DFT results

DFT-r2SCAN gives TaTi₂Zr [P4/mmm] an avg. Bader charge (Zr) of 0.23 e, an avg. Bader charge (Ti) of 0.51 e and an avg. Bader charge (Ta) of -1.25 e.
r²SCAN+rVV10 gives CeK₂Pd₃S₆ [Fmmm] an avg. Bader charge (K) of 0.85 e, an avg. Bader charge (Ce) of 1.89 e, an avg. Bader charge (Pd) of 0.28 e and an avg. Bader charge (S) of -0.74 e.
r²SCAN+rVV10 gives MgGeS3 [P21/c] an avg. Bader charge (Mg) of 1.69 e, an avg. Bader charge (Ge) of 1.43 e and an avg. Bader charge (S) of -1.04 e.
DFT-r2SCAN predicts that AlGa₂Ta₅ [I4/mcm] has an avg. Bader charge (Ta) of 0.44 e and an avg. Bader charge (Ga) of -0.98 e.
DFT-r2SCAN gives Ir₃MnRh₁₂ [P4/mmm] an avg. Bader charge (Mn) of 0.89 e, an avg. Bader charge (Rh) of -0.03 e and an avg. Bader charge (Ir) of -0.17 e.
DFT-r2SCAN predicts that AsO₆RbRu [P312] has an avg. Bader charge (Rb) of 0.92 e, an avg. Bader charge (Ru) of 2.18 e, an avg. Bader charge (As) of 2.75 e and an avg. Bader charge (O) of -0.98 e.
DFT-r2SCAN predicts that Au₃Sn₄U₃ [I4̄3d] has an avg. Bader charge (U) of 1.57 e, an avg. Bader charge (Au) of -1.35 e and an avg. Bader charge (Sn) of -0.16 e.
DFT-r2SCAN predicts that NbPdTiZn [P4mm] has an avg. Bader charge (Ti) of 1.05 e, an avg. Bader charge (Nb) of -0.12 e, an avg. Bader charge (Pd) of -0.87 e and an avg. Bader charge (Zn) of -0.07 e.